Computed values

Sr2FeNbO6 (010) surface in P21/c, film thickness 8.3 Å; HSE06 (remark: not the ground state); ionization potential (IP) 6.33 eV
BaCu2Se2 (010) surface in Pnma, film thickness 8.3 Å; r²SCAN; ionization potential (IP) 3.74 eV
Si4C3Ge (100) surface in Pmn21, film thickness 8.0 Å; r²SCAN; ionization potential (IP) 4.96 eV
BaCuCoF6 in C2, (100) surface, 8.4 Å film; HISS; ionization potential (IP) 8.12 eV